Crystal; Space group; System; Theory; Remark; Result
PtFeO2; -; (11-20) film, about 8 Å thick (on the ordered crystal's own axes), with Co for the outermost Fe; BEEF-vdW; -; "DOS within ~0.2 eV of E_F 0.874 states/eV per atom; spin polarization around the Fermi energy -25.96 %; highest spin magnetic moment among all atomic sites 1.958 Bohr magnetons"
monoclinic nickel germanide Ni₅Ge(100); #12; 3.7 Å slab; HISS; doubtful: the run may have ended in a false, metastable or unconverged electronic or spin state; "DOS within ~0.2 eV of E_F 0.285 states/eV per atom; spin polarization around the Fermi energy -13.04 %; highest spin magnetic moment among all atomic sites 0.974 Bohr magnetons"
orthorhombic intermetallic Ta₆Mo₅Co(001); #71; 20.2 Å slab; GGA-PBEsol; -; WF 4.76 eV
hexagonal scandium nickel phosphide ScNi₆P₄; #187; V_P⁰ (6-fold site), 33-atom supercell, elemental reference states; GGA-PBEsol; -; formation energy 1.71 eV
palladinite (PdO); -; Fᵢ⁰, 32-atom cell, O-rich growth conditions; SevenNet-l3i5 (machine-learned potential); -; formation energy -0.32 eV
orthorhombic intermetallic Fe₂Pd₆Cu(001); #69; 11.6 Å slab; HSE; doubtful: it includes the strain energy of another functional's geometry; surface energy per unit area 1.58 J/m²
trigonal molybdenum zinc indium fluoride MoZnInF₆; #149; Inᵢ⁰, supercell size: 27 atoms; r²SCAN; -; highest spin magnetic moment among all atomic sites 1.978 Bohr magnetons
wolframite-type GaTaO₄; -; -; GGA-PBEsol; -; average volume per atom 10.6 A^3/atom
triclinic Mo₂V₂S₇Se; #1; Bi_Mo (next to 5 S and 1 Se), 1-in-4 replacement; GAM; -; DOS within ~0.4 eV of E_F 0.525 states/eV per atom
VMoSi4; Cmme; -; HSE; -; "DOS within ~0.4 eV of E_F 0.257 states/eV per atom; highest Γ-point phonon frequency of the simulation cell 440.3 cm-1"
MoAl5; R-3c; Cd substituting for Mo, 1 in 8; PET-MAD-S 1.6 (machine-learned potential); -; ΔE_sub 3.17 eV
orthorhombic La₂CN₃Cl; #65; V_La⁰ (6-fold site), supercell size: 28 atoms; LDA; -; "total spin magnetic moment of the cell 1 Bohr magnetons; highest spin magnetic moment among all atomic sites 0.365 Bohr magnetons"
orthorhombic In₄NP₂As; #25; Te_P, 1-in-8 replacement; r²SCAN; -; DOS within ~0.4 eV of E_F 0.102 states/eV per atom
hexagonal intermetallic La₃IrPd₂Sn₃(101̄0); #189; 6.5 Å slab; r²SCAN; -; WF 2.59 eV
tetragonal Li₂TlAsSe₄; #121; -; r²SCAN; -; B_0 26 GPa
Ba2Zn7Al; P-4m2; Au substituting for Zn (site 4 of 5), 14.3% Au; HSEsol; -; DOS within ~0.4 eV of E_F 0.516 states/eV per atom
Ta3W5; Im-3m; Nb substituting for Ta, 1 in 12; GGA-PBEsol; -; DOS within ~0.4 eV of E_F 0.527 states/eV per atom
rhombohedral In₄BiSb₃O₈; #166; -; GGA-PBEsol; doubtful; DOS within ~0.4 eV of E_F 0.178 states/eV per atom
rhombohedral Mn₄As₆S₃; #160; Si_As (site 2 of 4), 1-in-12 replacement; SCAN; -; DOS within ~0.4 eV of E_F 0.437 states/eV per atom
monoclinic Ta₆VMo₅C₂N₆; #8; long dopant–dopant distance; rMS-RPBEl; -; DOS within ~0.4 eV of E_F 0.429 states/eV per atom
cubic Ti₃HfCN₃; #221; Nᵢ⁰, 32-atom supercell, elemental reference states; r²SCAN; -; formation energy 2.88 eV
orthorhombic vanadium tungsten molybdenum germanide VWMoGe₆; #42; -; PET-OMat-S (machine-learned potential); -; lowest ω_opt(Γ) (< 0 if imaginary) 103.2 cm-1
BaPd2Al; Pmmn; (100) surface, 8.6 Å film; SevenNet-l3i5 (machine-learned potential); -; surface energy per unit area 0.64 J/m²
monoclinic Cu₂CdSnSSe₃; #8; As_Se (site 2 of 2), 1-in-12 replacement; r²SCAN; -; ΔE_sub 1.14 eV